| compound | symmetry | case | functional | remark | result |
|---|---|---|---|---|---|
| Nb3O8W | C2/m, No. 12 | -0.75% uniaxial strain along [010] | PBE | - | E_strain 0.399 meV per atom; σ (uniaxial, tension positive) -2.192 GPa |
| CdZnO2 | P3m1 | -0.75% biaxial strain in the (0001) plane | PBE | - | E_strain 0.721 meV per atom; ⟨σ_∥⟩ (tension positive) -1.059 GPa |
| Al10TiW | P312, No. 149 | -2% uniaxial strain along [0001] | PET-OMAD-S (machine-learned potential) | - | E_strain 4.040 meV per atom; σ (uniaxial, tension positive) -4.229 GPa |
| CoMnSc | Amm2, No. 38 | +2% biaxial strain in the (100) plane, other dimensions held | MACE-MPA-0 (machine-learned potential) | - | E_strain 9.885 meV per atom; ⟨σ_∥⟩ (tension positive) 5.276 GPa |
| Hf2N6Nb3Zr | P3m1, No. 156 | +1% biaxial strain in the (0001) plane | MACE-MPA-0 (machine-learned potential) | - | E_strain 2.113 meV per atom; ⟨σ_∥⟩ (tension positive) 2.962 GPa |
| GeSi | Imm2, No. 44 | +0.5% biaxial strain in the (010) plane | Tersoff (force field) | - | E_strain 0.630 meV per atom; ⟨σ_∥⟩ (tension positive) 0.941 GPa |
| PbSi3C2Ge2 | Pm | -1% uniaxial strain along [001] | SevenNet-0 (machine-learned potential) | - | E_strain 0.460 meV per atom; σ (uniaxial, tension positive) -0.861 GPa |
| OSn | Pmn21, No. 31 | +1.8% shear strain between [001] and [100] | PBE+D3 | doubtful: it relaxed to a cell whose proportions differ from the given one's by over 8% | E_strain 0.476 meV per atom; shear stress 0.406 GPa |
| HfNb2O9Pb3 | Cmmm, No. 65 | -1.2% biaxial strain in the (001) plane | PBEsol | doubtful | E_strain 5.196 meV per atom |
| S4WZr | - | isolated sheet, +0.5% uniaxial strain in its plane, at right angles to a shortest lattice vector | GFN1-xTB (tight binding) | - | E_strain 0.063 meV per atom; uniaxial membrane stress (negative in compression) 0.304 N/m |
| FeNi6Pd | P4/mmm, No. 123 | +4.5% biaxial strain in the (001) plane | PET-OMat-S (machine-learned potential) | - | E_strain 27.05 meV per atom; ⟨σ_∥⟩ (tension positive) 7.258 GPa |
| Bi2SbGaTe6 | Cm | +1.5% biaxial strain in the (100) plane | rev-vdW-DF2 | - | E_strain 2.371 meV per atom; ⟨σ_∥⟩ (tension positive) 0.781 GPa |
| AsGaInN | R3m, No. 160 | -2% biaxial strain in the (11-20) plane | PBEsol | doubtful | E_strain 4.671 meV per atom |
| BiLi3 | P63/mmc, No. 194 | +2.4% uniaxial strain along [11-20] | vdW-DF-C09 | - | E_strain 2.395 meV per atom; σ (uniaxial, tension positive) 1.394 GPa |
| MgO4Zn3 | Pm, No. 6 | +1.5% shear strain between [100] and [001] | PET-MAD-S 1.6 (machine-learned potential) | - | E_strain 0.445 meV per atom; shear stress 0.699 GPa |
| O2Ti | P3221, No. 154 | +0.8% uniaxial strain along [1-100] | Buckingham (force field) | - | E_strain 0.129 meV per atom; σ (uniaxial, tension positive) 0.246 GPa |